{"formula": "a-InGaZnO (In:Ga:Zn = 2:3:1)", "case": "Zn atom (bonded to 4 O; 3.20 Å from the defect) at an O vacancy with one H 2.5 Å away (charge -1; as H on metal; the missing O was bonded to 2 Ga and 1 Zn; the metals nearest to the vacant site are Ga at 1.4 Å, Zn at 1.6 Å, Ga at 2.9 Å, Ga at 3.4 Å and Zn at 3.4 Å)", "xc": "r²SCAN", "remark": "not checked against measurements; a learned potential made the glass; metals trap two of the electrons, and in HSE06 such forms are almost never as stable as charge +1; without the cell's charged background, about 0.2 eV higher per unit of positive charge; with the core hole its sign may differ", "initial-state Zn 1s core-level binding energy shift relative to the Zn average in the defect-free film [eV]": 0.66, "Zn 1s binding energy shift in the initial-state approximation, relative to the same atom without the defect [eV]": 0.45}
{"formula": "amorphous In-Ga-Zn oxide (In:Ga:Zn = 1:1:2)", "case": "Zn atom (bonded to 4 O; to 5 O without the defect; 2.18 Å from the defect) at an O vacancy with one H 3.1 Å away (charge -1; as H on metal; the missing O was bonded to 1 In, 1 Ga and 2 Zn; the metals nearest to the vacant site are In at 1.7 Å, In at 2.1 Å, Zn at 2.2 Å, Ga at 2.7 Å and Zn at 3.2 Å)", "xc": "r²SCAN", "remark": "not checked against measurements; a learned potential made the glass; metals trap two of the electrons, and in HSE06 such forms are almost never as stable as charge +1; includes a lasting rearrangement of the glass; without the cell's charged background, about 0.2 eV higher per unit of positive charge; with the core hole its sign may differ", "initial-state Zn 1s core-level binding energy shift relative to the Zn average in the defect-free film [eV]": 0.33, "Zn 1s binding energy shift in the initial-state approximation, relative to the same atom without the defect [eV]": 0.57}